## Mn4CuZnN2 (space group Amm2)
DFT-r2SCAN results
bulk modulus: 112 GPa

## TlCuPdCl6 (space group C2)
DFT-HSE06 results
sizes of the largest moments within atomic spheres (Cu): 0.67 μB
sizes of the largest moments within atomic spheres (Pd): 0.55 μB
sizes of the largest moments within atomic spheres (Cl): 0.19 μB

## TlCuSbSe3 (space group P21/m)
r2SCAN+rVV10 results
interband ε2 (0.5 eV): 19
interband ε2 (0.75 eV): 13
interband ε2 (1 eV): 11
interband ε2 (1.25 eV): 5.2
interband ε2 (1.5 eV): 3.5
interband ε2 (2 eV): 9.8

## PdAg4Au3 (space group C2/m)
DFT-r2SCAN results
nearest neighbours (Ag–Ag): 2.85 Å
nearest neighbours (Pd–Ag): 2.85 Å
nearest neighbours (Au–Au): 2.86 Å
nearest neighbours (Pd–Au): 2.87 Å

## Ce2ThPu3P6 (space group C2/m)
DFT-r2SCAN results
net moment: 0.00 μB per atom

## LiRa2AmO6 (space group Fm-3m)
DFT-r2SCAN results
volume: 15.3 Å³ per atom

## La2Pd4ZnSb3 (space group P-4m2)
DFT-r2SCAN results
states at the Fermi level: 0.44 per eV per atom

## Hg3PaS2Cl6 (space group C2/m)
r2SCAN+rVV10 results
sizes of spin moments (with spin-orbit coupling, Pa): 0.73 μB
net spin moment (with spin-orbit coupling): 0.83 μB per formula unit